DFT results

r2SCAN meta-GGA predicts that AgAl2F7 (Imma, orthorhombic) has a formation energy of -3.31 eV per atom.
r2SCAN meta-GGA predicts that Ta8SeS (Cm, monoclinic) has a formation energy of -0.31 eV per atom.
r2SCAN+rVV10 predicts that CZSiS (P21/m, monoclinic) has a formation energy of -0.62 eV per atom.
DFT (PBEsol) predicts that Zr5N6 (R-3m) has a formation energy of -1.66 eV per atom.
r2SCAN meta-GGA gives CsTi2As2O (I4/mcm) a formation energy of -1.56 eV per atom.
r2SCAN+rVV10 predicts that double perovskite Pb2MgTeO6 (R-3, rhombohedral) has a formation energy of -1.71 eV per atom.
r2SCAN meta-GGA predicts that K12Cd6Te11 (P1, triclinic) has a formation energy of -1.00 eV per atom.
r2SCAN meta-GGA predicts that NaPd3AsP5 (Cc, monoclinic) has a formation energy of -0.47 eV per atom.